| Compound | Space group | Case | Method | Result |
|---|---|---|---|---|
| silver subfluoride (Ag2F) | #164 | - | PBEsol | density of states N(E) averaged over approximately EF ± 0.4 eV 0.121 states/eV per atom |
| CdHgZn2S4 | #8 | (010) facet, 9.9-Å-thick slab | r2SCAN | calculated band gap Eg 2.0 eV |